Calculated properties

* Fe3IrAl4 (P4/mmm): PBEsol magnetic moment 0.22 μB/atom
* V4Fe3CoPt2Ni6 (C2): PBEsol magnetic moment 0.77 μB/atom
* VZn8 (I4/mmm): HISS magnetic moment 0.24 μB/atom
* Fe₂CoNi₃ (P3̄m1): r2SCAN-L magnetic moment 1.47 μB/atom
* YCo2In (Pmma), (001) surface, 21.2 Å film: r2SCAN magnetic moment 0.82 μB/atom
* VCu₃O₆ (Cmc2₁): PBEsol magnetic moment 0.20 μB/atom
* Mn₃Fe₃Sn₂ (Pm): r2SCAN magnetic moment 1.90 μB/atom
* RbKNaCuF₆ (F4̄3m): DD-RSH-CAM magnetic moment 0.20 μB/atom
* Fe₃Pt₂, (001)-oriented slab, approximately 9 Å thick, {100} in cubic notation, with ruthenium replacing the outermost iron: vdW-DF-cx+SOC magnetic moment 0.63 μB/atom
* Sc4AgCu (P4/mmm), (110) surface, 9.1 Å film: r2SCAN (remark: doubtful) magnetic moment 0.13 μB/atom
* BaMnIrAs₂ (I4̄m2), (100) surface, 3.9-Å-thick slab: optB86b-vdW+SOC (remark: not the ground state) magnetic moment 0.79 μB/atom
* Nb2FeB2 (P4/mbm): PBEsol magnetic moment 0.34 μB/atom
* SmOBr (P4/nmm), (100) surface, 5.8-Å-thick slab: PBEsol magnetic moment 1.67 μB/atom
* Mn₃C₂ (R3̄c): PBEsol magnetic moment 1.00 μB/atom
* melilite-type Sr₂CuSi₂O₇: r2SCAN-L magnetic moment 0.08 μB/atom
* TaV₂Co₅ (I4/mmm), (100) surface, 5.4-Å-thick slab: BEEF-vdW magnetic moment 0.27 μB/atom
* Ba₂NiN₂ (I4/mmm): BEEF-vdW magnetic moment 0.40 μB/atom
* RuPt2O6 (P-31m): r2SCAN+rVV10 magnetic moment 0.22 μB/atom
* MnFe₂PtNi₂ (P4mm), (110) surface, 3.7-Å-thick slab: N12 (remark: not the ground state) magnetic moment 1.86 μB/atom
* BaVAs₂O₈ (C2/m): vdW-DF2 magnetic moment 0.08 μB/atom
* CoAl₃ (P6₃/mmc), (0001) surface, 3.7-Å-thick slab: rVV10 magnetic moment 0.16 μB/atom
* Sr₂Ru₃O₈ (C2/m), (110) surface, 16.2-Å-thick slab: HISS magnetic moment 0.36 μB/atom
* Fe2Pt2Pd5 (C2/m), (001) surface, 7.8 Å film: PBEsol magnetic moment 0.99 μB/atom
* CrPdP (P6̄2m), (101̄0) surface, 5.5-Å-thick slab: PBEsol magnetic moment 1.10 μB/atom
* Rb2ReBr6 (Fm-3m): r2SCAN+SOC (remark: not the ground state) magnetic moment 0.33 μB/atom
* FrRuF₆ (R3̄m), (112̄0) surface, 12.2-Å-thick slab: r2SCAN+D3(BJ) magnetic moment 0.38 μB/atom
* Co₃GaAl₂ (P4/mmm), (110) surface, 4.0-Å-thick slab: TASK (remark: doubtful) magnetic moment 0.70 μB/atom
* PdCoGe (P4/nmm): r2SCAN magnetic moment 0.29 μB/atom
* MoGe₂O₆ (C2/c), (001) surface, 10.6-Å-thick slab: r2SCAN magnetic moment 0.11 μB/atom
* CoNi₂Zn (I4/mmm), (100) surface, 3.5-Å-thick slab: r2SCAN+rVV10 magnetic moment 0.76 μB/atom
* TiVAl₂ (P4/mmm), (110) surface, 3.8-Å-thick slab: r2SCAN magnetic moment 0.18 μB/atom
* Ti₂Fe₃Pt₄ (C2/m), (001) surface, 7.7-Å-thick slab: PBEsol magnetic moment 0.95 μB/atom